According to r2SCAN, F on O's site in amorphous InGaZnO4 (cooled at 3 K/ps) (at an O site originally bonded to Ga at 1.85 Å, Zn at 1.97 Å, Zn at 2.14 Å, In at 2.21 Å) (remark: a learned potential made the glass; not checked against measurements; one site in one model) has a Fermi level, counted upwards from the conduction band minimum, at which the ion takes two electrons and parts into a neutral O vacancy and a distant ion (charge +1) of 0.75 eV.

According to r2SCAN, Cl_O in amorphous Ga-Zn oxide (Ga:Zn = 1:2) (O site originally coordinated by Ga (1.85 Å) and three Zn (1.97, 2.02 and 2.12 Å)) (remark: a learned potential made the glass; not checked against measurements; one site in one model) has a Fermi level, counted upwards from the conduction band minimum, at which the ion takes two electrons and parts into a neutral O vacancy and a distant ion (charge +1) of 0.21 eV.

At the HSE06 (relaxed in HSE06) level, the O-site F dopant in amorphous InGaZnO (In/Ga/Zn = 4/2/3) (nearest neighbors of the original O atom: Ga (1.82 Å), Zn (1.97 Å), Zn (2.02 Å), In (2.26 Å)) (remark: a learned potential made the glass; not checked against measurements; one site in one model) shows a Fermi level, counted upwards from the conduction band minimum, at which the ion takes two electrons and parts into a neutral O vacancy and a distant ion (charge +1) of 0.48 eV.

According to HSE06 (relaxed in HSE06), F_O in amorphous In-Zn oxide (In:Zn = 1:3) (at an O site with original bond lengths of 1.95, 1.98 and 2.01 Å (Zn–O) and 2.22 Å (In–O)) (remark: a learned potential made the glass; not checked against measurements; one site in one model) has a Fermi level, counted upwards from the conduction band minimum, at which the ion takes two electrons and parts into a neutral O vacancy and a distant ion (charge +1) of 0.64 eV.

At the HSE06 level, F on O's site in amorphous In-Ga-Zn oxide (In:Ga:Zn = 3:2:1) (at an O site originally bonded to Ga at 1.82 Å, Zn at 1.88 Å, In at 2.14 Å) (remark: a learned potential made the glass; not checked against measurements; one site in one model) shows a Fermi level, counted upwards from the conduction band minimum, at which the ion takes two electrons and parts into a neutral O vacancy and a distant ion (charge +1) of 0.54 eV.

At the HISS level, the O-site F dopant in a-Ga2O3 (in place of an O atom that had three Ga nearest neighbors at 1.79, 1.86 and 1.98 Å) (remark: a learned potential made the glass; not checked against measurements; one site in one model) shows a Fermi level, counted upwards from the conduction band minimum, at which the ion takes two electrons and parts into a neutral O vacancy and a distant ion (charge +1) of -0.72 eV.

At the DD-PBE0 level, F_O in amorphous In-Ga oxide (In:Ga = 1:5) (site-averaged) (remark: a learned potential made the glass; not checked against measurements) shows a Fermi level, counted upwards from the conduction band minimum, at which the ion takes two electrons and parts into a neutral O vacancy and a distant ion (charge +1) of -0.07 eV.

At the HISS level, F_O in amorphous Ga-Zn oxide (Ga:Zn = 2:1) (on a host O site, original nearest neighbours Ga (1.80 Å), Ga (1.84 Å) and Zn (2.13 Å)) (remark: a learned potential made the glass; not checked against measurements; one site in one model) shows a Fermi level, counted upwards from the conduction band minimum, at which the ion takes two electrons and parts into a neutral O vacancy and a distant ion (charge +1) of -0.48 eV.

According to HSE06, the O-site F dopant in a-In2O3 (at an O site with original In–O bond lengths of 2.05, 2.11, 2.20 and 2.23 Å) (remark: a learned potential made the glass; not checked against measurements; one site in one model) has a Fermi level, counted upwards from the conduction band minimum, at which the ion takes two electrons and parts into a neutral O vacancy and a distant ion (charge +1) of 1.13 eV.

At the HISS level, F_O in amorphous In-Ga oxide (In:Ga = 3:1) (O site originally coordinated by Ga (2.01 Å) and three In (2.07, 2.08 and 2.28 Å)) (remark: a learned potential made the glass; not checked against measurements; one site in one model) shows a Fermi level, counted upwards from the conduction band minimum, at which the ion takes two electrons and parts into a neutral O vacancy and a distant ion (charge +1) of 0.38 eV.

According to HISS, Cl_O in amorphous In-Zn oxide (In:Zn = 2:1) (site-averaged) (remark: a learned potential made the glass; not checked against measurements; the sites that gave a value needn't be typical; some of the neutral vacancies are shallow in r2SCAN, and may ionise in a larger cell) has a Fermi level, counted upwards from the conduction band minimum, at which the ion takes two electrons and parts into a neutral O vacancy and a distant ion (charge +1) of 0.56 eV.

According to HSE06 (relaxed in HSE06), the O-site F dopant in amorphous InGaZnO (In/Ga/Zn = 10/1/1) (in place of an O atom that had three In nearest neighbors at 2.09, 2.15 and 2.18 Å) (remark: a learned potential made the glass; not checked against measurements; one site in one model) has a Fermi level, counted upwards from the conduction band minimum, at which the ion takes two electrons and parts into a neutral O vacancy and a distant ion (charge +1) of 0.86 eV.

According to r2SCAN, the O-site F dopant in amorphous InGaZnO (In/Ga/Zn = 1/3/6) (at an O site with original Zn–O bond lengths of 1.93, 1.98, 2.00 and 2.11 Å) (remark: a learned potential made the glass; not checked against measurements; one site in one model) has a Fermi level, counted upwards from the conduction band minimum, at which the ion takes two electrons and parts into a neutral O vacancy and a distant ion (charge +1) of 0.66 eV.

At the DD-PBE0 level, the O-site F dopant in amorphous InGaZnO (In/Ga/Zn = 2/1/2) (O site originally coordinated by Zn (2.01 Å) and three In (2.08, 2.19 and 2.24 Å)) (remark: a learned potential made the glass; not checked against measurements; one site in one model) shows a Fermi level, counted upwards from the conduction band minimum, at which the ion takes two electrons and parts into a neutral O vacancy and a distant ion (charge +1) of 0.20 eV.

At the HSE06 level, F_O in amorphous In-Ga oxide (In:Ga = 1:2) (average over 3 substitutional sites, each replaced O with 3 neighbouring Ga atoms) (remark: a learned potential made the glass; not checked against measurements) shows a Fermi level, counted upwards from the conduction band minimum, at which the ion takes two electrons and parts into a neutral O vacancy and a distant ion (charge +1) of 0.72 eV.

According to r2SCAN, F_O in amorphous In-Ga oxide (In:Ga = 1:1) (O site with initial bond lengths O–Ga = 1.89, 1.92, 2.20 Å and O–In = 2.16 Å) (remark: a learned potential made the glass; not checked against measurements; one site in one model) has a Fermi level, counted upwards from the conduction band minimum, at which the ion takes two electrons and parts into a neutral O vacancy and a distant ion (charge +1) of 0.70 eV.